Simulation summary

We ran r²SCAN on orthorhombic TaFeRhPt (No. 47) and found that its magnetisation is 0.39 T and its spin polarisation at Fermi level is -69 %.

When monoclinic PuTiO₃Cl (No. 12) is calculated with r²SCAN, the magnetisation is 0.61 T.

We ran r²SCAN+U on Ba3Mo2O2(PO4)4 (P-1) and found that its magnetisation is 0.059 T.

We ran r²SCAN on hexagonal YSc₃ (No. 187) and found that its magnetisation is 0.29 T and its spin polarisation at Fermi level is -1 %.

We ran r²SCAN on tetragonal HfV₄Mn₅ (No. 123) and found that its magnetisation is 0.29 T and its spin polarisation at Fermi level is -4 %.

When trigonal SrCaNi₃ (No. 156) is calculated with r²SCAN+rVV10, the magnetisation is 0.059 T and the spin polarisation at Fermi level is -31 %.

When Sr2LaUO6 (P21/c) is calculated with r²SCAN+U, the magnetisation is 0.071 T.

We ran r²SCAN+U on Bi5CoFe4O15 (P1) and found that its magnetisation is 0.037 T.